According to DFT-r2SCAN, InMo6Se2S6 in R-3, rhombohedral has a magnetic moment of 0.00 Bohr magnetons per atom.
At the r2SCAN+rVV10 level, BaLaYSnOS in P4/mmm, tetragonal shows a magnetic moment of 0.00 Bohr magnetons per atom.
According to r2SCAN+D4, Ra5Hg3Sb in P21/c, monoclinic has a magnetic moment of 0.00 Bohr magnetons per atom.
According to DFT-r2SCAN, Ru3Ta4O14 in P42/mnm, tetragonal (remark: the magnetic order is undecided) has a magnetic moment of 0.10 Bohr magnetons per atom.
At the r2SCAN+D4 level, TaWSe4 in P2/m, monoclinic shows a magnetic moment of 0.00 Bohr magnetons per atom.
At the DFT-r2SCAN level, La2GaN3 in C2/c, monoclinic shows a magnetic moment of 0.00 Bohr magnetons per atom.
At the r2SCAN+rVV10 level, K2Pt2In in C2/c, monoclinic shows a magnetic moment of 0.00 Bohr magnetons per atom.
At the r2SCAN+rVV10 level, InAlSi2Se4S2 in I4/mcm, tetragonal shows a magnetic moment of 0.00 Bohr magnetons per atom.